Computed values

Formula  System  Functional  Remark  Result
MoO2Br2* → MoO2Br* + Br* on O-precovered, Si-terminated tetragonal MoSi2(112) (12.1 O/nm²)  surface cell area 1.24 nm²  optB88-vdW//rev-vdW-DF2  the same calculation in rev-vdW-DF2 missed its lab check on clean surfaces' barriers; the surface itself rearranges; the layer rearranges into a higher form than its reference, and a lower one may exist; the layer has a lower arrangement that the search missed; may include a further rebuilding of the surface  reverse activation barrier from the separately adsorbed products 2.44 eV
dissociation of adsorbed H2 into 2 H adatoms on Ir(211) with CH2CHCH2 preadsorbed at 1.8 nm⁻²  surface cell area 1.09 nm²  rev-vdW-DF2  this method missed its lab check on clean surfaces' barriers; the saddle is mainly another motion than the bond's breaking  reverse activation barrier from the separately adsorbed products 1.62 eV; energy of the transition state relative to the gas-phase reactant 0.12 eV
reaction SiH3CH3* → CH3* + SiH3* on Si-terminated MnP-type RhSi(011) (axes b < a < c) precovered with 4.4 CH2CHCH2 per nm²  surface cell area 1.58 nm²  RPBE//rev-vdW-DF2  the layer rearranges into a higher form than its reference, and a lower one may exist; the barrier may be too high, as the path starts above the reactants' lowest state  reverse activation barrier from the separately adsorbed products 5.23 eV
SiH4(ads) → SiH3(ads) + H(ads) on NbSi2(10-12) (Si termination, Br precoverage 6.5 nm⁻²)  surface cell area 1.53 nm²  RPBE//rev-vdW-DF2  the surface itself rearranges  reverse activation barrier from the separately adsorbed products 0.74 eV; energy of the transition state relative to the gas-phase reactant 1.21 eV
elementary step H2O2_ad → 2 OH_ad on Rh(111) with a Cl precoverage of 6.0 × 10¹⁴ atoms/cm²  surface cell area 1.01 nm²  rev-vdW-DF2  this method missed its lab check on clean surfaces' barriers; the saddle has no imaginary mode on a rigid slab; the saddle is mainly another motion than the bond's breaking  reverse activation barrier from the separately adsorbed products 2.21 eV
decomposition of adsorbed SiH3Cl to adsorbed SiH3 and adsorbed Cl on silicon-terminated tetragonal WSi2(112) with 14.5 extra silicon atoms preadsorbed per square nanometer  surface cell area 1.24 nm²  RPBE//rev-vdW-DF2  the surface itself rearranges; the search may have missed a lower arrangement of the layer  reverse activation barrier from the separately adsorbed products 1.90 eV
the reaction SiI* + H* → HI* + Si* on Si-terminated TaSi2(10-12) precovered with 7.9 Si per nm²  1.53 nm² cell  r2SCAN+rVV10//rev-vdW-DF2  the same calculation in rev-vdW-DF2 missed its lab check on clean surfaces' barriers  reverse activation barrier from the separately adsorbed products 0.09 eV
cleavage of SiH2I2* into SiHI2* and H* on the (100) face of Co/Si-terminated CoSi predosed with 3.2 Me-amd per square nanometre  1.56 nm² cell, Me-amd: N,N'-dimethylacetamidinate  r2SCAN+rVV10//rev-vdW-DF2  the same calculation in rev-vdW-DF2 missed its lab check on clean surfaces' barriers; the layer rearranges into a lower form than its reference; the layer has a lower arrangement that the search missed; the barrier may be too low, as DFT didn't follow the whole path; the slab's lower magnetic state isn't used  reverse activation barrier from the separately adsorbed products 1.40 eV
the reaction H2* → 2 H* on Mo(321) precovered with 6.3 I per nm²  1.11 nm² cell  r2SCAN+rVV10//rev-vdW-DF2  the same calculation in rev-vdW-DF2 missed its lab check on clean surfaces' barriers; getting through the layer probably has a higher barrier; the saddle is mainly another motion than the bond's breaking; the top lies below the separated reactants or products  reverse activation barrier from the separately adsorbed products 1.33 eV; energy of the transition state relative to the gas-phase reactant -0.12 eV
decomposition of adsorbed Si3H8 to adsorbed SiH3SiH2SiH2 and adsorbed H on silicon-terminated C54 TiSi2(111) with 5.9 preadsorbed iodine atoms per square nanometer  surface cell area 1.36 nm²  r2SCAN+rVV10//rev-vdW-DF2  the same calculation in rev-vdW-DF2 missed its lab check on clean surfaces' barriers; the surface itself rearranges; an adsorbed state may be short-lived; the layer has a lower arrangement that the search missed; the layer rearranges into a higher form than its reference, and a lower one may exist  reverse activation barrier from the separately adsorbed products 1.01 eV
the reaction Al(CH3)3* → Al(CH3)2* + CH3* on Al/Sc-terminated Al3Sc(111) precovered with 8.6 CH3 per nm²  1.16 nm² cell  RPBE//rev-vdW-DF2  the barrier may be too high, as the path starts above the reactants' lowest state  reverse activation barrier from the separately adsorbed products 0.85 eV; energy of the transition state relative to the gas-phase reactant 3.02 eV
the reaction Si3H8* → SiH3SiH2* + SiH3* on Si-terminated CoSi2(111) precovered with 1.8 PF3 per nm²  1.12 nm² cell  r2SCAN+rVV10//rev-vdW-DF2  the same calculation in rev-vdW-DF2 missed its lab check on clean surfaces' barriers; an adsorbed state may be short-lived  reverse activation barrier from the separately adsorbed products 2.51 eV